First-principles data

| crystal | space group | system | functional | remark | result |
|---|---|---|---|---|---|
| monoclinic Mg4ZnCdSe6 | C2, monoclinic | - | HSE06 | - | onset of strong absorption (10 per μm) 3.648 eV; reflectance at 589 nm 22.15 %; refractive index at 589 nm 2.778; extinction coefficient at 589 nm 0.009; refractive index at 193 nm 2.160; extinction coefficient at 193 nm 2.377 |
| monoclinic C12H28NiP2Se4 | P2_1/c, monoclinic | external pressure of 3 GPa | rVV10 | doubtful | mean electron mass 2.15 electron masses |
| monoclinic Ba2CoHgO4 | P2/m, monoclinic | - | PBEsol | - | density 5.550 g/cm³; mean distance to the nearest neighbour 2.034 Å; lattice constant a 6.607 Å; lattice constant b 4.078 Å; lattice constant c 7.146 Å; β of the conventional cell 111.7 ° |
| ZrPtAu7 | Imm2 | - | PBEsol | - | bulk modulus 174 GPa |
| La2NiIn4Ge2 | I4/mmm | - | vdW-DF-cx | - | density of states within about 0.2 eV of the Fermi level 0.406 states/eV per atom |
| monoclinic WNb3S7Te | Pm, monoclinic | external pressure of 1.5 GPa | LDA | - | density of states within about 0.4 eV of the Fermi level 0.610 states/eV per atom |
| CdZn2HgS4 | I-4 | - | Stillinger-Weber (force field) | - | bulk modulus 74 GPa |
| triclinic CoMn2TaO6 | P1, triclinic | - | PBEsol | - | energy of formation -1.78 eV per atom |
| trigonal CuPbF6 | P-31c, trigonal | - | SevenNet-0 (machine-learned potential) | - | energy of formation -1.74 eV per atom |
| FeCoPI | - | sheet, in-plane ε_xx = ε_yy = +2% | optB88-vdW | doubtful | work function 3.25 eV |
| Pt2S3Te | P3m1 | - | LDA | doubtful: it relaxed to a cell whose proportions differ from the given one's by over 8% | volume 18.3 Å³ per atom |
| tetragonal CdPtPd2 | P4/mmm, tetragonal | - | PET-OMat-S (machine-learned potential) | - | shear modulus (Hill average) 40.43 GPa; Young's modulus (Hill average) 111.4 GPa; elastic constant C11 187.2 GPa; elastic constant C12 127.4 GPa; elastic constant C13 142.8 GPa; elastic constant C33 171.3 GPa |
| Mn3Cr5Fe3Si5 | R3m | +3% biaxial strain in the (0001) plane | r²SCAN | doubtful | strain normal to the (0001) plane -1.133 % |
| tetragonal VFe2Al | P4/mmm, tetragonal | - | PBEsol | - | volume 11.3 Å³ per atom |
| hexagonal gold | P6/mmm, hexagonal | - | HSE06 | - | density of states within about 0.2 eV of the Fermi level 0.217 states/eV per atom; mean Fermi velocity 18.10 10⁵ m/s |
| NiMoF6 | R-3 | - | r²SCAN | - | shear modulus (Hill average) 29.48 GPa; Young's modulus (Hill average) 69.22 GPa; elastic constant C11 62.27 GPa; elastic constant C12 0.15 GPa; elastic constant C13 32.83 GPa |